DFT results

Calculations on NbRu3 (P63/mmc) with MS0 yield a DOS within ~0.2 eV of EF of 1.350 states/eV per atom.

With DFT (LDA), we obtain for W2Pt3 (I4/mmm) (with the lattice vectors of Cr2Pt3) a DOS within ~0.2 eV of EF of 0.705 states/eV per atom.

With GAM, we obtain for BiYF6 (Fm-3m) a mean high-frequency relative permittivity of 2.183, an orientationally averaged refractive index in the long-wavelength limit of 1.477 and a ne − no of 0.000.

Calculations on V2Mn3Al (Cmmm) with DFT-PBEsol (remark: doubtful; without LO-TO splitting) yield a maximum zone-center phonon frequency (no LO-TO splitting) of 432 cm⁻¹.

Calculations on Rb2NaAgTiSe4 (C222) with r2SCAN+D3(BJ) yield an E_f of -1.23 eV/atom.

With r2SCAN+D3(BJ), we obtain for HfZrSnTe6 (P312) an E_f of -0.68 eV/atom.

With r2SCAN+rVV10, we obtain for TiNBr (R-3m) (-2% [11-20] uniaxial strain) a calculated band-gap energy of 0.74 eV.

With Hartree-Fock, we obtain for c-Zr3N4 (I-43d) (+2% biaxial strain in the (001) plane, other dimensions held) a ΔE vs. the undeformed cell of 5.209 meV atom⁻¹ and a mean in-plane stress σ∥ (positive = tensile) of 2.494 GPa.